First-principles data

According to DFT-r2SCAN, tetragonal PdRh5La8 (space group No. 82) has a La 5d partial density of states at the Fermi level per eV per La atom of 0.68, a La 4f partial density of states at the Fermi level per eV per La atom of 0.066, a Rh 4d partial density of states at the Fermi level per eV per Rh atom of 0.18 and a Pd 4d partial density of states at the Fermi level per eV per Pd atom of 0.077.
According to DFT-r2SCAN, tetragonal CrMo4W (space group No. 123) has a W 5d partial density of states at the Fermi level per eV per W atom of 0.35, a Mo 4d partial density of states at the Fermi level per eV per Mo atom of 0.39 and a Cr 3d partial density of states at the Fermi level per eV per Cr atom of 0.56.
At the DFT-r2SCAN level, V5B2P (space group I4/mcm) shows a V 3d partial density of states at the Fermi level per eV per V atom of 0.39, a B 2p partial density of states at the Fermi level per eV per B atom of 0.030 and a P 3p partial density of states at the Fermi level per eV per P atom of 0.014.
According to DFT-r2SCAN, tetragonal CoFe4V5 (space group No. 123) has a V 3d partial density of states at the Fermi level per eV per V atom of 1.09, a Fe 3d partial density of states at the Fermi level per eV per Fe atom of 0.43 and a Co 3d partial density of states at the Fermi level per eV per Co atom of 0.33.
At the DFT-r2SCAN level, Y6Au2Se (space group P21/c) shows an Y 4d partial density of states at the Fermi level per eV per Y atom of 0.87, an Au 5d partial density of states at the Fermi level per eV per Au atom of 0.061 and a Se 4p partial density of states at the Fermi level per eV per Se atom of 0.043.
According to DFT-r2SCAN, BaPt2SnSb (space group P21/m) has a Ba 5d partial density of states at the Fermi level per eV per Ba atom of 0.37, a Pt 5d partial density of states at the Fermi level per eV per Pt atom of 0.26, a Sn 5s partial density of states at the Fermi level per eV per Sn atom of 0.053, a Sn 5p partial density of states at the Fermi level per eV per Sn atom of 0.58, a Sb 5s partial density of states at the Fermi level per eV per Sb atom of 0.056 and a Sb 5p partial density of states at the Fermi level per eV per Sb atom of 0.31.
At the r2SCAN+U level, EuAmZrVO6 (space group Cm) shows a Eu 5d partial density of states at the Fermi level per eV per Eu atom of 0.047, a Eu 4f partial density of states at the Fermi level per eV per Eu atom of 4.32, an Am 6d partial density of states at the Fermi level per eV per Am atom of 0.097, an Am 5f partial density of states at the Fermi level per eV per Am atom of 3.11, a Zr 4d partial density of states at the Fermi level per eV per Zr atom of 0.034 and a V 3d partial density of states at the Fermi level per eV per V atom of 0.32.
According to DFT-r2SCAN, ZrZn16 (space group Cmcm) has a Zr 4d partial density of states at the Fermi level per eV per Zr atom of 0.79 and a Zn 3d partial density of states at the Fermi level per eV per Zn atom of 0.006.
According to DFT-r2SCAN, rhombohedral Pd2V3Ti3 (space group No. 155) has a Ti 3d partial density of states at the Fermi level per eV per Ti atom of 0.88, a V 3d partial density of states at the Fermi level per eV per V atom of 1.13 and a Pd 4d partial density of states at the Fermi level per eV per Pd atom of 0.23.
At the r2SCAN+rVV10 level, Nb2PtSe2S4 (space group C2/m) shows a Pt 5d partial density of states at the Fermi level per eV per Pt atom of 0.14, a Nb 4d partial density of states at the Fermi level per eV per Nb atom of 0.29, a Se 4p partial density of states at the Fermi level per eV per Se atom of 0.11 and a S 3p partial density of states at the Fermi level per eV per S atom of 0.062.
According to DFT-r2SCAN, cubic AlIrMnCr (space group No. 216) has a Cr 3d partial density of states at the Fermi level per eV per Cr atom of 0.76, a Mn 3d partial density of states at the Fermi level per eV per Mn atom of 0.24, an Ir 5d partial density of states at the Fermi level per eV per Ir atom of 0.29 and an Al 3p partial density of states at the Fermi level per eV per Al atom of 0.20.
At the r2SCAN+rVV10 level, monoclinic TaCr2S6 (space group No. 12) shows a Cr 3d partial density of states at the Fermi level per eV per Cr atom of 0.40, a Ta 5d partial density of states at the Fermi level per eV per Ta atom of 0.19 and a S 3p partial density of states at the Fermi level per eV per S atom of 0.27.